At the r2SCAN with a full core hole level, an O atom (neighbours Zn at 2.02 Å (which has 5 O), Zn at 2.06 Å (4 O), In at 2.17 Å (5 O), In at 2.22 Å (6 O)) in low-density a-InGaZnO₄ model with ρ = 5.53 g·cm⁻³ (pristine, quenched model 6, 1 eV broadening, energies calibrated against the measured ZnO peak) (remark: such values missed their lab check; a learned potential made the glass) shows an O K-edge absorption onset at a cross section of 0.25 Mb of 531.82 eV, an intensity-weighted mean energy of the O K-edge absorption (528–548 eV) of 538.10 eV, a 1st peak energy in O K-XANES (of 3 peaks) of 534.4 eV, an O K-edge absorption peak energy (2nd of 3 peaks) of 538.2 eV and an energy of the 3rd of 3 absorption maxima at the oxygen K edge of 541.8 eV.

According to r2SCAN with a full core hole, an O atom (of a hydroxyl; neighbours Zn at 1.97 Å (which has 4 O), Zn at 2.07 Å (4 O), Zn at 2.08 Å (4 O); H at 0.973 Å; 0.97 Å from the defect) at interstitial H (charge +1; as a hydroxyl; nearest metals Zn at 2.5 Å, Zn at 2.5 Å, Zn at 2.5 Å, Zn at 2.8 Å and Zn at 2.8 Å) in amorphous gallium-zinc oxide (1:2 Ga:Zn) (convolved with a 1 eV broadening function, energies calibrated on the observed peak of ZnO) (remark: such values missed their lab check; a learned potential made the glass) has an O K-edge absorption onset at a cross section of 0.25 Mb of 534.24 eV, an intensity-weighted mean energy of the O K-edge absorption (528–548 eV) of 539.33 eV, a 1st peak energy in O K-XANES (of 3 peaks) of 536.2 eV, an O K-edge absorption peak energy (2nd of 3 peaks) of 541.2 eV and an energy of the 3rd of 3 absorption maxima at the oxygen K edge of 544.3 eV.

According to LAK with a full core hole on r2SCAN geometries, an O atom (neighbours Ga at 1.84 Å (which has 4 O), Ga at 1.84 Å (4 O), Ga at 1.90 Å (4 O)) in Ga₂O₃ in the amorphous state (sample from quench run 6, no defects, structurally rearranged to lower energy, line broadening of 1 eV, absolute energy scale set by the measured peak of ZnO) (remark: such values missed their lab check; a learned potential made the glass) has an O K-edge absorption onset at a cross section of 0.25 Mb of 533.36 eV, an intensity-weighted mean energy of the O K-edge absorption (528–548 eV) of 538.87 eV and an O K-edge absorption peak energy (single peak) of 536.9 eV.

At the r2SCAN with a full core hole level, an O atom (neighbours Zn at 2.00 Å (which has 4 O), Zn at 2.06 Å (4 O), In at 2.24 Å (6 O), In at 2.29 Å (6 O)) in amorphous indium-zinc oxide (1:1 In:Zn) (pristine, quenched model 6, 1 eV broadening, energies calibrated against the measured ZnO peak) (remark: such values missed their lab check; a learned potential made the glass) shows an O K-edge absorption onset at a cross section of 0.25 Mb of 531.73 eV, an intensity-weighted mean energy of the O K-edge absorption (528–548 eV) of 538.14 eV, a 1st peak energy in O K-XANES (of 3 peaks) of 533.8 eV, an O K-edge absorption peak energy (2nd of 3 peaks) of 538.3 eV and an energy of the 3rd of 3 absorption maxima at the oxygen K edge of 542.6 eV.

At the r2SCAN with half a core hole level, an O atom (neighbours Zn at 1.91 Å (which has 4 O), In at 2.11 Å (5 O), In at 2.14 Å (6 O), Zn at 2.26 Å (5 O)) in amorphous In-Ga-Zn oxide (In:Ga:Zn = 4:2:3) (defect-free, quenched sample 5, 1 eV broadening, energy scale calibrated to ZnO's measured peak) (remark: such values missed their lab check; a learned potential made the glass) shows an O K-edge absorption onset at a cross section of 0.25 Mb of 531.36 eV, an intensity-weighted mean energy of the O K-edge absorption (528–548 eV) of 538.76 eV, a 1st peak energy in O K-XANES (of 2 peaks) of 534.5 eV and an O K-edge absorption peak energy (2nd of 2 peaks) of 541.2 eV.

According to r2SCAN with a full core hole, an O atom (neighbours Ga at 1.78 Å (which has 4 O), Ga at 1.85 Å (5 O), Ga at 2.03 Å (5 O)) in amorphous indium-gallium oxide (1:5 In:Ga) (pristine, quenched model 3, 1 eV broadening, energies calibrated against the measured ZnO peak) (remark: such values missed their lab check; a learned potential made the glass) has an O K-edge absorption onset at a cross section of 0.25 Mb of 532.67 eV, an intensity-weighted mean energy of the O K-edge absorption (528–548 eV) of 539.01 eV, a 1st peak energy in O K-XANES (of 4 peaks) of 535.2 eV, an O K-edge absorption peak energy (2nd of 4 peaks) of 537.6 eV, an energy of the 3rd of 4 absorption maxima at the oxygen K edge of 540.8 eV and a position of the 4th of 4 absorption peaks at the O K edge of 545.0 eV.

At the r2SCAN with half a core hole level, an O atom (neighbours Zn at 1.93 Å (which has 4 O), Zn at 1.97 Å (4 O), Zn at 1.98 Å (4 O), In at 2.40 Å (5 O); 3.06 Å from the defect) at an O vacancy (charge 0; the missing O was bonded to 3 In and 1 Zn; nearest metals Zn at 1.7 Å, In at 2.0 Å, In at 2.2 Å, In at 2.8 Å and Zn at 3.0 Å) in amorphous In-Ga-Zn oxide (In:Ga:Zn = 5:1:3) (1 eV broadening, energy scale calibrated to ZnO's measured peak) (remark: such values missed their lab check; a learned potential made the glass; it may ionize in a larger cell) shows an O K-edge absorption onset at a cross section of 0.25 Mb of 531.29 eV, an intensity-weighted mean energy of the O K-edge absorption (528–548 eV) of 538.59 eV, a 1st peak energy in O K-XANES (of 4 peaks) of 533.0 eV, an O K-edge absorption peak energy (2nd of 4 peaks) of 535.8 eV, an energy of the 3rd of 4 absorption maxima at the oxygen K edge of 538.9 eV and a position of the 4th of 4 absorption peaks at the O K edge of 545.4 eV.

According to r2SCAN with half a core hole, an O atom (neighbours Ga at 1.81 Å (which has 4 O), In at 2.11 Å (6 O), In at 2.15 Å (5 O)) in In-Ga-Zn oxide (amorphous, 2:3:1 metal atomic ratio) (pristine, quenched model 8, 1 eV broadening, energies calibrated against the measured ZnO peak) (remark: such values missed their lab check; a learned potential made the glass) has an O K-edge absorption onset at a cross section of 0.25 Mb of 532.13 eV, an intensity-weighted mean energy of the O K-edge absorption (528–548 eV) of 538.59 eV, a 1st peak energy in O K-XANES (of 3 peaks) of 534.4 eV, an O K-edge absorption peak energy (2nd of 3 peaks) of 538.5 eV and an energy of the 3rd of 3 absorption maxima at the oxygen K edge of 541.8 eV.

According to LAK with a full core hole on r2SCAN geometries, an O atom (neighbours Ga at 1.89 Å (which has 5 O), Zn at 1.96 Å (4 O), Zn at 2.02 Å (4 O)) in In-Ga-Zn oxide (amorphous, 2:1:3 metal atomic ratio) (pristine, quenched model 1, 1 eV broadening, energies calibrated against the measured ZnO peak) (remark: such values missed their lab check; a learned potential made the glass) has an O K-edge absorption onset at a cross section of 0.25 Mb of 531.94 eV, an intensity-weighted mean energy of the O K-edge absorption (528–548 eV) of 538.33 eV, a 1st peak energy in O K-XANES (of 3 peaks) of 533.7 eV, an O K-edge absorption peak energy (2nd of 3 peaks) of 535.8 eV and an energy of the 3rd of 3 absorption maxima at the oxygen K edge of 544.3 eV.

At the LAK with a full core hole on r2SCAN geometries level, an O atom (neighbours Ga at 1.95 Å (which has 5 O), Ga at 2.10 Å (5 O), In at 2.14 Å (5 O), In at 2.17 Å (6 O); 2.45 Å from the defect) at an O vacancy (charge 0; the missing O was bonded to 1 In, 2 Ga and 1 Zn; nearest metals Ga at 1.5 Å, Zn at 1.7 Å, Ga at 2.3 Å, In at 2.3 Å and Ga at 3.5 Å) in In-Ga-Zn oxide (amorphous, 1:4:1 metal atomic ratio) (convolved with a 1 eV broadening function, energies calibrated on the observed peak of ZnO) (remark: such values missed their lab check; a learned potential made the glass) shows an O K-edge absorption onset at a cross section of 0.25 Mb of 532.06 eV, an intensity-weighted mean energy of the O K-edge absorption (528–548 eV) of 538.99 eV, a 1st peak energy in O K-XANES (of 4 peaks) of 533.5 eV, an O K-edge absorption peak energy (2nd of 4 peaks) of 538.1 eV, an energy of the 3rd of 4 absorption maxima at the oxygen K edge of 541.7 eV and a position of the 4th of 4 absorption peaks at the O K edge of 546.0 eV.

According to r2SCAN with half a core hole, an O atom (neighbours In at 2.05 Å (which has 6 O), In at 2.08 Å (6 O), In at 2.15 Å (6 O)) in amorphous indium-gallium oxide (2:1 In:Ga) (pristine, quenched model 6, 1 eV broadening, energies calibrated against the measured ZnO peak) (remark: such values missed their lab check; a learned potential made the glass) has an O K-edge absorption onset at a cross section of 0.25 Mb of 531.43 eV, an intensity-weighted mean energy of the O K-edge absorption (528–548 eV) of 538.40 eV, a 1st peak energy in O K-XANES (of 3 peaks) of 533.8 eV, an O K-edge absorption peak energy (2nd of 3 peaks) of 536.2 eV and an energy of the 3rd of 3 absorption maxima at the oxygen K edge of 539.0 eV.

At the r2SCAN with a full core hole level, an O atom (neighbours Zn at 1.88 Å (which has 4 O), In at 2.10 Å (5 O), In at 2.13 Å (5 O)) in amorphous In-Zn oxide (In:Zn = 1:2) (defect-free, quenched sample 4, 1 eV broadening, energy scale calibrated to ZnO's measured peak) (remark: such values missed their lab check; a learned potential made the glass) shows an O K-edge absorption onset at a cross section of 0.25 Mb of 531.62 eV, an intensity-weighted mean energy of the O K-edge absorption (528–548 eV) of 538.20 eV, a 1st peak energy in O K-XANES (of 2 peaks) of 533.3 eV and an O K-edge absorption peak energy (2nd of 2 peaks) of 539.0 eV.

At the LAK with a full core hole on r2SCAN geometries level, an O atom (of a hydroxyl; neighbours Zn at 2.05 Å (which has 5 O), In at 2.16 Å (6 O), In at 2.63 Å (6 O); H at 0.975 Å; 0.97 Å from the defect) at interstitial H (charge +1; as a hydroxyl; nearest metals Zn at 2.4 Å, Ga at 2.5 Å, In at 2.6 Å, In at 2.9 Å and Ga at 3.0 Å) in In-Ga-Zn oxide (amorphous, 3:2:1 metal atomic ratio) (convolved with a 1 eV broadening function, energies calibrated on the observed peak of ZnO) (remark: such values missed their lab check; a learned potential made the glass) shows an O K-edge absorption onset at a cross section of 0.25 Mb of 533.30 eV, an intensity-weighted mean energy of the O K-edge absorption (528–548 eV) of 539.23 eV, a 1st peak energy in O K-XANES (of 2 peaks) of 535.6 eV and an O K-edge absorption peak energy (2nd of 2 peaks) of 539.0 eV.

At the LAK with a full core hole on r2SCAN geometries level, an O atom (neighbours Ga at 1.87 Å (which has 4 O), Ga at 1.95 Å (5 O), Ga at 2.02 Å (5 O)) in amorphous gallium-zinc oxide (5:1 Ga:Zn) (pristine, quenched model 8, 1 eV broadening, energies calibrated against the measured ZnO peak) (remark: such values missed their lab check; a learned potential made the glass) shows an O K-edge absorption onset at a cross section of 0.25 Mb of 532.60 eV, an intensity-weighted mean energy of the O K-edge absorption (528–548 eV) of 538.82 eV, a 1st peak energy in O K-XANES (of 4 peaks) of 534.0 eV, an O K-edge absorption peak energy (2nd of 4 peaks) of 537.6 eV, an energy of the 3rd of 4 absorption maxima at the oxygen K edge of 541.8 eV and a position of the 4th of 4 absorption peaks at the O K edge of 546.5 eV.

According to r2SCAN with a full core hole, an O atom (neighbours Ga at 1.89 Å (which has 4 O), Zn at 2.03 Å (4 O), In at 2.23 Å (5 O), In at 2.39 Å (6 O)) in In-Ga-Zn oxide (amorphous, 3:1:1 metal atomic ratio) (pristine, quenched model 5, 1 eV broadening, energies calibrated against the measured ZnO peak) (remark: such values missed their lab check; a learned potential made the glass) has an O K-edge absorption onset at a cross section of 0.25 Mb of 531.71 eV, an intensity-weighted mean energy of the O K-edge absorption (528–548 eV) of 538.40 eV, a 1st peak energy in O K-XANES (of 3 peaks) of 533.0 eV, an O K-edge absorption peak energy (2nd of 3 peaks) of 534.1 eV and an energy of the 3rd of 3 absorption maxima at the oxygen K edge of 537.9 eV.

According to r2SCAN with a full core hole, an O atom (neighbours Zn at 1.96 Å (which has 4 O), Zn at 2.00 Å (4 O), Zn at 2.05 Å (4 O), Zn at 2.19 Å (4 O), In at 2.60 Å (6 O)) in In-Ga-Zn oxide (amorphous, 1:3:6 metal atomic ratio) (pristine, quenched model 5, 1 eV broadening, energies calibrated against the measured ZnO peak) (remark: such values missed their lab check; a learned potential made the glass) has an O K-edge absorption onset at a cross section of 0.25 Mb of 532.06 eV, an intensity-weighted mean energy of the O K-edge absorption (528–548 eV) of 538.25 eV, a 1st peak energy in O K-XANES (of 2 peaks) of 534.7 eV and an O K-edge absorption peak energy (2nd of 2 peaks) of 539.9 eV.

According to r2SCAN with a full core hole, an O atom (of a hydroxyl; neighbours In at 2.23 Å (which has 6 O), In at 2.26 Å (5 O), In at 2.28 Å (5 O); H at 0.984 Å; 0.98 Å from the defect) at interstitial H (charge +1; as a hydroxyl; nearest metals In at 2.4 Å, In at 2.6 Å, Zn at 2.8 Å, In at 2.8 Å and In at 2.8 Å) in amorphous indium-zinc oxide (5:1 In:Zn) (convolved with a 1 eV broadening function, energies calibrated on the observed peak of ZnO) (remark: such values missed their lab check; a learned potential made the glass) has an O K-edge absorption onset at a cross section of 0.25 Mb of 533.46 eV, an intensity-weighted mean energy of the O K-edge absorption (528–548 eV) of 539.22 eV, a 1st peak energy in O K-XANES (of 2 peaks) of 536.2 eV and an O K-edge absorption peak energy (2nd of 2 peaks) of 540.4 eV.

According to r2SCAN with a full core hole, an O atom (neighbours Zn at 1.86 Å (which has 4 O), Ga at 1.89 Å (5 O), Ga at 1.92 Å (5 O)) in amorphous gallium-zinc oxide (2:1 Ga:Zn) (pristine, quenched model 5, 1 eV broadening, energies calibrated against the measured ZnO peak) (remark: such values missed their lab check; a learned potential made the glass) has an O K-edge absorption onset at a cross section of 0.25 Mb of 532.54 eV, an intensity-weighted mean energy of the O K-edge absorption (528–548 eV) of 538.86 eV, a 1st peak energy in O K-XANES (of 3 peaks) of 534.8 eV, an O K-edge absorption peak energy (2nd of 3 peaks) of 537.4 eV and an energy of the 3rd of 3 absorption maxima at the oxygen K edge of 544.3 eV.

According to r2SCAN with half a core hole, an O atom (neighbours Zn at 1.98 Å (which has 4 O), Zn at 1.98 Å (4 O), Zn at 2.01 Å (4 O), Zn at 2.03 Å (4 O); 2.69 Å from the defect) at an O vacancy (charge +2; the missing O was bonded to 1 Ga and 2 Zn; nearest metals Zn at 1.9 Å, Ga at 2.4 Å, Zn at 2.4 Å, Ga at 2.7 Å and Zn at 2.8 Å) in amorphous gallium-zinc oxide (1:1 Ga:Zn) (convolved with a 1 eV broadening function, energies calibrated on the observed peak of ZnO) (remark: such values missed their lab check; a learned potential made the glass) has an O K-edge absorption onset at a cross section of 0.25 Mb of 532.01 eV, an intensity-weighted mean energy of the O K-edge absorption (528–548 eV) of 538.74 eV, a 1st peak energy in O K-XANES (of 3 peaks) of 535.1 eV, an O K-edge absorption peak energy (2nd of 3 peaks) of 538.8 eV and an energy of the 3rd of 3 absorption maxima at the oxygen K edge of 543.5 eV.

At the r2SCAN with half a core hole level, an O atom (neighbours Ga at 1.88 Å (which has 4 O), In at 2.08 Å (5 O), In at 2.18 Å (5 O)) in amorphous indium-gallium oxide (1:1 In:Ga) (pristine, quenched model 6, 1 eV broadening, energies calibrated against the measured ZnO peak) (remark: such values missed their lab check; a learned potential made the glass) shows an O K-edge absorption onset at a cross section of 0.25 Mb of 532.21 eV, an intensity-weighted mean energy of the O K-edge absorption (528–548 eV) of 538.70 eV, a 1st peak energy in O K-XANES (of 3 peaks) of 534.0 eV, an O K-edge absorption peak energy (2nd of 3 peaks) of 536.4 eV and an energy of the 3rd of 3 absorption maxima at the oxygen K edge of 539.2 eV.

At the r2SCAN with half a core hole level, an O atom (neighbours Ga at 1.87 Å (which has 4 O), Ga at 1.92 Å (4 O), In at 2.33 Å (6 O), In at 2.34 Å (5 O); 2.58 Å from the defect) at an O vacancy (charge +2; the missing O was bonded to 2 In and 2 Ga; nearest metals Ga at 2.2 Å, Ga at 2.3 Å, In at 2.3 Å, In at 2.4 Å and Ga at 3.6 Å) in amorphous indium-gallium oxide (3:1 In:Ga) (convolved with a 1 eV broadening function, energies calibrated on the observed peak of ZnO) (remark: such values missed their lab check; a learned potential made the glass) shows an O K-edge absorption onset at a cross section of 0.25 Mb of 532.36 eV, an intensity-weighted mean energy of the O K-edge absorption (528–548 eV) of 538.98 eV, a 1st peak energy in O K-XANES (of 3 peaks) of 534.4 eV, an O K-edge absorption peak energy (2nd of 3 peaks) of 540.9 eV and an energy of the 3rd of 3 absorption maxima at the oxygen K edge of 546.8 eV.

According to r2SCAN with a full core hole, an O atom (neighbours Zn at 2.02 Å (which has 4 O), Zn at 2.03 Å (4 O), In at 2.10 Å (5 O), In at 2.23 Å (5 O)) in amorphous In-Zn oxide (In:Zn = 1:5) (defect-free, quenched sample 4, 1 eV broadening, energy scale calibrated to ZnO's measured peak) (remark: such values missed their lab check; a learned potential made the glass) has an O K-edge absorption onset at a cross section of 0.25 Mb of 531.54 eV, an intensity-weighted mean energy of the O K-edge absorption (528–548 eV) of 538.53 eV, a 1st peak energy in O K-XANES (of 4 peaks) of 532.9 eV, an O K-edge absorption peak energy (2nd of 4 peaks) of 538.5 eV, an energy of the 3rd of 4 absorption maxima at the oxygen K edge of 542.8 eV and a position of the 4th of 4 absorption peaks at the O K edge of 547.3 eV.

According to r2SCAN with a full core hole, an O atom (neighbours In at 2.17 Å (which has 5 O), In at 2.18 Å (4 O), In at 2.26 Å (6 O), In at 2.30 Å (6 O); 3.77 Å from the defect) at an O vacancy (charge 0; the missing O was bonded to 2 In and 1 Zn; nearest metals In at 1.5 Å, In at 1.9 Å, Zn at 2.1 Å, Zn at 3.6 Å and In at 3.6 Å) in amorphous indium-zinc oxide (2:1 In:Zn) (convolved with a 1 eV broadening function, energies calibrated on the observed peak of ZnO) (remark: such values missed their lab check; a learned potential made the glass; includes a lasting rearrangement of the glass) has an O K-edge absorption onset at a cross section of 0.25 Mb of 531.47 eV, an intensity-weighted mean energy of the O K-edge absorption (528–548 eV) of 537.93 eV, a 1st peak energy in O K-XANES (of 2 peaks) of 533.3 eV and an O K-edge absorption peak energy (2nd of 2 peaks) of 538.8 eV.

At the r2SCAN with a full core hole level, an O atom (neighbours Ga at 1.92 Å (which has 4 O), Ga at 1.97 Å (4 O), In at 2.18 Å (5 O); 2.51 Å from the defect) at an O vacancy (charge +2; the missing O was bonded to 1 In and 2 Ga; nearest metals Ga at 2.3 Å, In at 2.3 Å, Ga at 2.8 Å, Ga at 3.2 Å and Ga at 3.2 Å) in amorphous In-Ga-Zn oxide (In:Ga:Zn = 1:3:2) (1 eV broadening, energy scale calibrated to ZnO's measured peak) (remark: such values missed their lab check; a learned potential made the glass) shows an O K-edge absorption onset at a cross section of 0.25 Mb of 531.73 eV, an intensity-weighted mean energy of the O K-edge absorption (528–548 eV) of 538.59 eV, a 1st peak energy in O K-XANES (of 5 peaks) of 533.1 eV, an O K-edge absorption peak energy (2nd of 5 peaks) of 535.1 eV, an energy of the 3rd of 5 absorption maxima at the oxygen K edge of 537.0 eV and a position of the 4th of 5 absorption peaks at the O K edge of 540.1 eV.

According to r2SCAN with half a core hole, an O atom (neighbours Ga at 1.83 Å (which has 4 O), In at 2.10 Å (5 O), In at 2.16 Å (5 O)) in amorphous In-Ga-Zn oxide (In:Ga:Zn = 1:2:1) (defect-free, quenched sample 7, 1 eV broadening, energy scale calibrated to ZnO's measured peak) (remark: such values missed their lab check; a learned potential made the glass) has an O K-edge absorption onset at a cross section of 0.25 Mb of 532.04 eV, an intensity-weighted mean energy of the O K-edge absorption (528–548 eV) of 538.84 eV, a 1st peak energy in O K-XANES (of 4 peaks) of 534.2 eV, an O K-edge absorption peak energy (2nd of 4 peaks) of 536.1 eV, an energy of the 3rd of 4 absorption maxima at the oxygen K edge of 537.5 eV and a position of the 4th of 4 absorption peaks at the O K edge of 545.5 eV.

At the r2SCAN with a full core hole level, an O atom (neighbours Ga at 1.91 Å (which has 4 O), Zn at 2.02 Å (4 O), Zn at 2.15 Å (4 O), In at 2.18 Å (5 O); 2.38 Å from the defect) at an O vacancy (charge +2; the missing O was bonded to 1 In, 1 Ga and 2 Zn; nearest metals Ga at 2.1 Å, Zn at 2.4 Å, In at 2.6 Å, Zn at 2.8 Å and In at 3.1 Å) in amorphous In-Ga-Zn oxide (In:Ga:Zn = 2:1:2) (1 eV broadening, energy scale calibrated to ZnO's measured peak) (remark: such values missed their lab check; a learned potential made the glass; includes a lasting rearrangement of the glass) shows an O K-edge absorption onset at a cross section of 0.25 Mb of 532.14 eV, an intensity-weighted mean energy of the O K-edge absorption (528–548 eV) of 538.55 eV, a 1st peak energy in O K-XANES (of 4 peaks) of 534.6 eV, an O K-edge absorption peak energy (2nd of 4 peaks) of 540.7 eV, an energy of the 3rd of 4 absorption maxima at the oxygen K edge of 543.8 eV and a position of the 4th of 4 absorption peaks at the O K edge of 546.8 eV.

At the LAK with a full core hole on r2SCAN geometries level, an O atom (of a hydroxyl; neighbours In at 2.12 Å (which has 6 O), In at 2.12 Å (6 O); H at 0.966 Å; 0.97 Å from the defect) at interstitial H (charge +1; as a hydroxyl; nearest metals In at 2.5 Å, In at 2.5 Å, Ga at 2.5 Å, Ga at 2.5 Å and In at 2.9 Å) in In-Ga-Zn oxide (amorphous, 2:1:1 metal atomic ratio) (convolved with a 1 eV broadening function, energies calibrated on the observed peak of ZnO) (remark: such values missed their lab check; a learned potential made the glass) shows an O K-edge absorption onset at a cross section of 0.25 Mb of 533.74 eV, an intensity-weighted mean energy of the O K-edge absorption (528–548 eV) of 539.31 eV, a 1st peak energy in O K-XANES (of 3 peaks) of 535.6 eV, an O K-edge absorption peak energy (2nd of 3 peaks) of 539.7 eV and an energy of the 3rd of 3 absorption maxima at the oxygen K edge of 541.3 eV.

According to LAK with a full core hole on r2SCAN geometries, an O atom (neighbours Ga at 1.84 Å (which has 4 O), In at 2.02 Å (6 O), In at 2.10 Å (6 O); 2.98 Å from the defect) at an O vacancy (charge 0; the missing O was bonded to 2 Ga and 1 Zn; nearest metals Ga at 1.5 Å, Ga at 1.7 Å, Zn at 2.1 Å, Ga at 3.2 Å and In at 3.5 Å) in In-Ga-Zn oxide (amorphous, 10:1:1 metal atomic ratio) (convolved with a 1 eV broadening function, energies calibrated on the observed peak of ZnO) (remark: such values missed their lab check; a learned potential made the glass; it may ionize in a larger cell) has an O K-edge absorption onset at a cross section of 0.25 Mb of 532.11 eV, an intensity-weighted mean energy of the O K-edge absorption (528–548 eV) of 538.83 eV, a 1st peak energy in O K-XANES (of 2 peaks) of 533.6 eV and an O K-edge absorption peak energy (2nd of 2 peaks) of 538.1 eV.

According to r2SCAN with a full core hole, the O atom (of those within 4 Å) whose 1s level changes most at an O vacancy (charge 0) in amorphous indium-gallium oxide (1:2 In:Ga) (remark: such values missed their lab check; a learned potential made the glass; some sites may ionize in a larger cell; some sites include a lasting rearrangement of the glass) has a mean of 33 site-resolved O K-edge NEXAFS onsets (threshold of 0.25 Mb, spectra broadened by 1 eV and calibrated to the experimental peak of ZnO) of 531.94 eV, an O K-edge XANES onset energy (minimum across 33 sites, 0.25 Mb cross-section criterion, 1 eV broadening, energy scale aligned with the measured ZnO peak) of 530.20 eV, a photon energy at which the O K-edge absorption cross-section rises to 0.25 Mb (highest of 33 sites, 1 eV broadening, calibrated on the experimental ZnO peak) of 532.85 eV, a 1σ spread in the O K-edge onset energy across 33 sites of 0.60 eV, a 4-site average of the K-shell photoabsorption threshold Eth of O in 3-fold Ga coordination (0.25 Mb crossing, 1 eV smearing, calibrated to the experimental ZnO peak position) of 532.65 eV and a ⟨E_onset⟩ of O K-edge XAS over the 9 sites bound to 2 In and 1 Ga (σ = 0.25 Mb, 1 eV smearing, energy scale set by the measured ZnO peak) of 531.60 eV.